First-principles data

[r2SCAN+rVV10] Fm-3m TiN (100)/Pa-3 ZnSe2 (100) (remark: this method failed a lab check: work of separation): work of interfacial separation = 0.995 J m⁻²
[r2SCAN+rVV10] I41/amd Sn (100)/Pn-3m Cu2O (110): shortest distance across the interface = 2.51 Å
[r2SCAN+rVV10] P6/mmm YCo5 (10-10)/Fd-3m Si (100): shortest distance across the interface = 2.19 Å, dipole potential step across the interface = -0.223 eV
[r2SCAN+rVV10] P-3m1 La2O3 (0001)/P42/mnm MgSb2O6 (001): work of interfacial separation = 1.70 J m⁻², shortest distance across the interface = 1.95 Å, dipole potential step across the interface = -1.30 eV
[r2SCAN+rVV10] P63/mmc MoTe2(0001) on Fd-3m Si(111): shortest distance across the interface = 2.82 Å
[r2SCAN+rVV10 with HSE06 band edges] P-1 HfZrO4(001) [baddeleyite (001)] on Fd-3m Ca2Ta2O7(100): valence band offset of HfZrO4 with respect to Ca2Ta2O7 = -2.42 eV, conduction band offset of HfZrO4 with respect to Ca2Ta2O7 = -0.759 eV
[r2SCAN+rVV10] Fm-3m Na2S(111) on P-3m1 MgAl2C2(0001): work of interfacial separation = 0.310 J m⁻², shortest distance across the interface = 2.90 Å, dipole potential step across the interface = -1.11 eV
[a dielectric-dependent hybrid + spin-orbit coupling] PbSn0.5Ti0.5O3/SrSnO3 heterojunction, (001) orientation, at the in-plane lattice constant of SrSnO3 (remark: this method failed a lab check: barrier for electrons): conduction band offset of SrSnO3 with respect to PbSn0.5Ti0.5O3 = -0.211 eV
[r2SCAN+rVV10] Pm-3m VTc (110)/F-43m InP (110): shortest distance across the interface = 2.32 Å, dipole potential step across the interface = 0.809 eV
[r2SCAN+rVV10] I41/amd Sn (100)/Pmc21 ScAlN2 (100) [wurtzite (11-20)] (remark: this method failed a lab check: work of separation): work of interfacial separation = 1.14 J m⁻²
[r2SCAN+rVV10] P6/mmm NbB2 (10-11)/Fm-3m SnF3 (110) (remark: this method failed a lab check: work of separation): work of interfacial separation = 1.05 J m⁻²
[r2SCAN meta-GGA] In2MgSc3 in C2/m, #12: net spin moment = 0.00 Bohr magnetons per atom
[r2SCAN+rVV10 with HSE06 band edges] P-62m Pd2Ge(10-11) on Fm-3m CaO(100) (remark: this method failed a lab check: a barrier's change between two metals on one substrate): n-type Schottky barrier = 3.06 eV, p-type Schottky barrier = 2.25 eV
[r2SCAN+rVV10] C2/m As2Te3(201) on F-43m GaSb(110): work of interfacial separation = 0.297 J m⁻², shortest distance across the interface = 2.73 Å, dipole potential step across the interface = -0.0784 eV
[r2SCAN+rVV10] Pm-3m ScPt3(100) on P4/nmm BiOBr(001) (remark: this method failed a lab check: work of separation): work of interfacial separation = 0.607 J m⁻²
[r2SCAN+rVV10] Fm-3m Pb (111)/I41/amd YVO4 (100): shortest distance across the interface = 2.86 Å, dipole potential step across the interface = -0.869 eV
[r2SCAN+rVV10] Fm-3m NiSi2 (110)/I-42m Cu2HgGeS4 (001): shortest distance across the interface = 2.33 Å, dipole potential step across the interface = -0.0807 eV
[r2SCAN+rVV10 with HSE06 band edges] F-43m AlAs (110)/Pbcm CaNb2O4 (100) stack: valence band offset of AlAs with respect to CaNb2O4 = -1.02 eV, conduction band offset of AlAs with respect to CaNb2O4 = -1.14 eV
[r2SCAN+rVV10] Pm-3m MgAg (110)/P-4m2 Si3Ge (112) [diamond structure (110)] (remark: this method failed a lab check: work of separation): work of interfacial separation = 2.09 J m⁻²
[r2SCAN+rVV10] 1L-SnS on a 1T-TaSe2 electrode: unrelaxed W_sep = 0.382 J m⁻², interface distance d = 3.07 Å, contact work function = 4.83 eV
[r2SCAN meta-GGA] ZrZn2Sn in P42/mmc: crystallographic density Dx = 7.81 g/cm^3, formation energy with respect to competing phases = -21 meV/atom, crystal binding energy relative to isolated atoms = 3.34 eV atom⁻¹, electronic density of states at the Fermi level N(EF) = 0.25 per eV per atom
[r2SCAN+rVV10] Cmcm ZrSi2 (010)/R-3m LaCuO2 (01-12) (remark: this method failed a lab check: work of separation): work of interfacial separation = 1.61 J m⁻²
[HSE06 + spin-orbit coupling] CdSe/CdTe on CdSe0.5Te0.5(001): conduction band offset of CdTe with respect to CdSe = 0.669 eV, valence band offset of CdSe with respect to CdTe = -0.679 eV, calculated bandgap of CdSe = 1.24 eV, calculated bandgap of CdTe = 1.23 eV
[r2SCAN+rVV10] Pm-3m HfRu (100)/I222 Ag2BaSnS4 (001): shortest distance across the interface = 2.55 Å, dipole potential step across the interface = 0.166 eV